With r2SCAN-D4//ωB97X-D3(BJ), we obtain for the gas-phase dissociative electron attachment e⁻ + GaMe2Br → GaMe2⁻ + Br (remark: not checked against measurements) a thermochemical threshold at 0 K of 3.24 eV. With ωB97M-V//ωB97X-D3(BJ), we obtain for the gas-phase dissociative electron attachment e⁻ + NEtMe → CH3NCHCH3 + H⁻ (parent molecule: ethylmethylaminyl radical) (remark: not checked against measurements) a thermochemical threshold at 0 K of 0.50 eV. With B2GP-PLYP-D3(BJ)//ωB97X-D3(BJ), we obtain for the gas-phase dissociative ionization e⁻ + thd → (CH3)3CC(O)CHCO + tBu⁺ + 2 e⁻ (parent molecule: the neutral radical of the 2,2,6,6-tetramethyl-3,5-heptanedionato ligand) (remark: not checked against measurements) a thermochemical threshold at 0 K of 7.45 eV. Calculations on the gas-phase reaction e + BCl2(NH3) → NH3⁺ + BCl2 + 2e with ωB97M-V//ωB97X-D3(BJ) (remark: not checked against measurements) yield a thermochemical threshold at 0 K of 11.19 eV. Calculations on the gas-phase dissociative electron attachment e⁻ + Fe(CO)4(CNMe) → Fe(CO)4⁻ + CNMe (CNMe: methyl isocyanide) with PBE0-D3(BJ)//ωB97X-D3(BJ) (remark: not checked against measurements; the double hybrid and the other functionals disagree) yield a thermochemical threshold at 0 K of -0.38 eV. Calculations on the ZrCl3⁺ + NSi2H6 + 2e⁻ channel in electron ionization of gas-phase ZrCl3(NSi2H6) with B2GP-PLYP-D3(BJ)//ωB97X-D3(BJ) (remark: not checked against measurements) yield a thermochemical threshold at 0 K of 12.70 eV. Calculations on H atom elimination from SnHBr upon gas-phase electron capture to leave the SnBr⁻ anion with CCSD(T)//ωB97X-D3(BJ) (remark: not checked against measurements) yield a thermochemical threshold at 0 K of 1.06 eV. With CCSD(T)//ωB97X-D3(BJ), we obtain for the reaction HfF2Cl2(g) + e⁻ → HfF2Cl⁺(g) + Cl⁻(g) + e⁻ (remark: not checked against measurements) a thermochemical threshold at 0 K of 9.69 eV. Calculations on the gas-phase dissociative electron attachment e⁻ + SiH(NHtBu) → SiH + NHtBu⁻ with B2GP-PLYP-D3(BJ)//ωB97X-D3(BJ) (remark: not checked against measurements) yield a thermochemical threshold at 0 K of 3.59 eV. With r2SCAN-D4//ωB97X-D3(BJ), we obtain for the gas-phase dissociative electron attachment e⁻ + GeMe3(NMe2) → GeMe2(NMe2) + CH3⁻ (remark: not checked against measurements) a thermochemical threshold at 0 K of 3.09 eV. Calculations on the gas-phase dissociative electron attachment e⁻ + MgH(OMe) → MgH⁻ + OCH3 with B2GP-PLYP-D3(BJ)//ωB97X-D3(BJ) (remark: not checked against measurements) yield a thermochemical threshold at 0 K of 3.47 eV. Calculations on the gas-phase dissociative electron attachment e⁻ + MgH(NEtMe) → MgH + NEtMe⁻ with ωB97M-V//ωB97X-D3(BJ) (remark: not checked against measurements) yield a thermochemical threshold at 0 K of 2.44 eV. With r2SCAN-D4//ωB97X-D3(BJ), we obtain for the gas-phase dissociative electron attachment e⁻ + InMe(NH2) → InMe + NH2⁻ (remark: not checked against measurements) a thermochemical threshold at 0 K of 1.14 eV. With r2SCAN-D4//ωB97X-D3(BJ), we obtain for the ionizing collision of an electron with a free AsI2 molecule producing AsI + I⁺ + 2e (remark: not checked against measurements) a thermochemical threshold at 0 K of 12.43 eV. Calculations on electron-attachment-induced OCH2CF3 loss from gas-phase ZnCl(OCH2CF3) giving ZnCl⁻ with r2SCAN-D4//ωB97X-D3(BJ) (remark: not checked against measurements) yield a thermochemical threshold at 0 K of 1.50 eV. Calculations on the gas-phase dissociative electron attachment e⁻ + BCl2(OSiMe3) → BCl(OSiMe3) + Cl⁻ with r2SCAN-D4//ωB97X-D3(BJ) (remark: not checked against measurements) yield a thermochemical threshold at 0 K of 1.45 eV. Calculations on the gas-phase dissociative ionization e⁻ + SiMe(OMe) → SiMe⁺ + OCH3 + 2 e⁻ with r2SCAN-D4//ωB97X-D3(BJ) (remark: not checked against measurements) yield a thermochemical threshold at 0 K of 11.63 eV. Calculations on the gas-phase dissociative ionization e⁻ + IrCp(cod) → IrCp⁺ + cod + 2 e⁻ (cod: 1,5-cyclooctadiene) with r2SCAN-D4//ωB97X-D3(BJ) (remark: not checked against measurements) yield a thermochemical threshold at 0 K of 11.87 eV. Calculations on the gas-phase dissociative electron attachment e⁻ + Zr(NMe2)2(OH)2 → Zr(NMe2)(OH)2 + NMe2⁻ with B2GP-PLYP-D3(BJ)//ωB97X-D3(BJ) (remark: not checked against measurements) yield a thermochemical threshold at 0 K of 3.29 eV. Calculations on the reaction SbO2Br(g) + e⁻ → SbO2⁺(g) + Br⁻(g) + e⁻ with ωB97M-V//ωB97X-D3(BJ) (remark: not checked against measurements; unsure, as CCSD(T) disagrees; a ground state's spin is unsure) yield a thermochemical threshold at 0 K of 8.64 eV. With PBE0-D3(BJ)//ωB97X-D3(BJ), we obtain for the gas-phase dissociative electron attachment e⁻ + ZnMe(vinyl) → ZnMe + C2H3⁻ (remark: not checked against measurements) a thermochemical threshold at 0 K of 2.82 eV. With ωB97M-V//ωB97X-D3(BJ), we obtain for the gas-phase dissociative ionization e⁻ + Si(CH2SiMe3)F3 → SiF3 + CH2SiMe3⁺ (rearranged) + 2 e⁻ (remark: not checked against measurements) a thermochemical threshold at 0 K of 10.84 eV. With r2SCAN-D4//ωB97X-D3(BJ), we obtain for the CuH + Cl⁻ channel of DEA to gaseous CuHCl (remark: not checked against measurements) a thermochemical threshold at 0 K of -0.90 eV. With B2GP-PLYP-D3(BJ)//ωB97X-D3(BJ), we obtain for the reaction SbS2(g) + e⁻ → SbS⁺(g) + S⁻(g) + e⁻ (remark: not checked against measurements) a thermochemical threshold at 0 K of 8.03 eV.